Calculated properties

When rh-In2O3 is calculated with r²SCAN, the calculated band gap Eg is 1.80 eV. In the lab, In2O3 (R-3c) shows a band gap of 3.0 eV (corundum type, approximate). When the (110) surface of Ca3Ga4O9 [Cmm2] is calculated with r²SCAN, the ionization potential (IP) is 5.89 eV. When Ce3CoC4 [Immm] is calculated with r²SCAN, the maximum local magnetic moment is 1.53 Bohr magnetons, the μ_0M_s is 0.00 T, the spin polarization ratio at the Fermi energy (absolute value) is 0.00 % and the energy by which FM order is favored over the best competing order is -55 meV per magnetic atom. When AlTa [P4/mmm] is calculated with r²SCAN, the rms group velocity of electrons at the Fermi energy is 7.28 10⁵ m/s, the ωp (E ∥ a) is 4.92 eV, the ωp,b is 4.92 eV and the c-axis plasma frequency is 6.68 eV. When Ti2CdO5 [Cmcm] is calculated with r2SCAN+rVV10, the mass density is 4.85 g cm⁻³, the energy relative to the most stable decomposition products is 62 meV atom⁻¹ and the cohesive energy (E_coh) is 6.01 eV atom⁻¹. When Ir2Ba3O9 [R-3c] is calculated with r²SCAN, the Λ50 at 300 K (phonon BTE, r2SCAN) is 12.2 nm and the four-phonon (4ph) share of scattering among the phonons responsible for heat transport at 300 K from the Peierls–Boltzmann equation in r2SCAN is 10.8 %. We ran an optimally tuned hybrid (PBE-based, with a spin-orbit correction) on ZnSrO2 [Pnma] and found that its calculated energy difference ΔEg between the smallest direct and fundamental band gaps using the optimally tuned (OT) hybrid is 0.00 eV. When antiperovskite Mn4N [Pm-3m] is calculated with r²SCAN, the incompressibility is 136 GPa.